DFT results

At the r²SCAN with spin–orbit coupling level, Na3(HSO4)(SO4) in P2_1/c, No. 14 shows a SOC-induced valence-band spin splitting of 0.00 meV, an α (VB spin splitting) of 0.00 eV Å, a conduction-band spin splitting Δc of 0.00 meV and a CB spin-splitting coefficient α of 0.00 eV Å.
According to r²SCAN with spin–orbit coupling, Sr2YAgS4 in P2/m, No. 10 has a SOC-induced valence-band spin splitting of 0.00 meV, an α (VB spin splitting) of 0.00 eV Å, a conduction-band spin splitting Δc of 0.00 meV and a CB spin-splitting coefficient α of 0.00 eV Å.
According to r²SCAN with spin–orbit coupling, C6H10Cu4I4N8S2 in P-1, No. 2 has a SOC-induced valence-band spin splitting of 0.00 meV, an α (VB spin splitting) of 0.00 eV Å, a conduction-band spin splitting Δc of 0.00 meV and a CB spin-splitting coefficient α of 0.00 eV Å.
At the r²SCAN with spin–orbit coupling level, Ag2SnGeS4 in Pmn2_1, No. 31 shows a SOC-induced valence-band spin splitting of 0.00 meV and a conduction-band spin splitting Δc of 5 meV.
At the r²SCAN with spin–orbit coupling level, C8H8OS in P21/c shows a SOC-induced valence-band spin splitting of 0.00 meV, an α (VB spin splitting) of 0.00 eV Å, a conduction-band spin splitting Δc of 0.00 meV and a CB spin-splitting coefficient α of 0.00 eV Å.
According to r²SCAN with spin–orbit coupling, orthorhombic cesium lead bromide in Pnma, No. 62 has a SOC-induced valence-band spin splitting of 0.00 meV, an α (VB spin splitting) of 0.00 eV Å, a conduction-band spin splitting Δc of 0.00 meV and a CB spin-splitting coefficient α of 0.00 eV Å.
At the r²SCAN with spin–orbit coupling level, RbGeBrF2 in P2_1/m, No. 11 shows a SOC-induced valence-band spin splitting of 0.00 meV, an α (VB spin splitting) of 0.00 eV Å, a conduction-band spin splitting Δc of 0.00 meV and a CB spin-splitting coefficient α of 0.00 eV Å.
According to r²SCAN with spin–orbit coupling, Ca3Zr2O7 in Cmcm has a SOC-induced valence-band spin splitting of 0.00 meV, an α (VB spin splitting) of 0.00 eV Å, a conduction-band spin splitting Δc of 0.00 meV and a CB spin-splitting coefficient α of 0.00 eV Å.
According to r²SCAN with spin–orbit coupling, C22H27CoO6Ti in P1, No. 1 has a SOC-induced valence-band spin splitting of 0.00 meV and a conduction-band spin splitting Δc of 0.00 meV.
At the r²SCAN with spin–orbit coupling level, C18H48Si4Sn in R3, No. 146 shows a SOC-induced valence-band spin splitting of 86 meV and a conduction-band spin splitting Δc of 0.00 meV.
At the r²SCAN with spin–orbit coupling level, K2SrOsO6 in I4/m shows a SOC-induced valence-band spin splitting of 0.00 meV, an α (VB spin splitting) of 0.00 eV Å, a conduction-band spin splitting Δc of 0.00 meV and a CB spin-splitting coefficient α of 0.00 eV Å.
At the r²SCAN with spin–orbit coupling level, HgZnO2 in Pna21 shows a SOC-induced valence-band spin splitting of 0.00 meV and a conduction-band spin splitting Δc of 0.00 meV.
At the r²SCAN with spin–orbit coupling level, KNaTl2Cl8 in I-4, No. 82 shows a SOC-induced valence-band spin splitting of 0.00 meV and a conduction-band spin splitting Δc of 0.00 meV.
At the r²SCAN with spin–orbit coupling level, bismuth orthoborate in P2_1/c, No. 14 shows a SOC-induced valence-band spin splitting of 0.00 meV, an α (VB spin splitting) of 0.00 eV Å, a conduction-band spin splitting Δc of 0.00 meV and a CB spin-splitting coefficient α of 0.00 eV Å.
At the r²SCAN with spin–orbit coupling level, tricalcium disilicate in Ima2, No. 46 shows a SOC-induced valence-band spin splitting of 1 meV and a conduction-band spin splitting Δc of 0.00 meV.
At the r²SCAN with spin–orbit coupling level, Ca2CuZn2P3 in P6_3/mmc, No. 194 shows a SOC-induced valence-band spin splitting of 0.00 meV, an α (VB spin splitting) of 0.00 eV Å, a conduction-band spin splitting Δc of 0.00 meV and a CB spin-splitting coefficient α of 0.00 eV Å.